{"formula": "cubic AlSb", "case": "La dopant on an Al site, uncharged defect, lanthanum relaxed away from the ideal site, effectively an interstitial with an adjacent vacancy", "xc": "r²SCAN", "remark": "rough, as an atom is too loosely held to be harmonic", "minimum principal value of the onsite force-constant tensor Φii of the lanthanum atom [eV/Å²]": 1.8, "middle eigenvalue of the on-site force-constant matrix of La [eV/Å²]": 10.1, "maximum principal value of the onsite force-constant tensor Φii of the lanthanum atom [eV/Å²]": 10.1}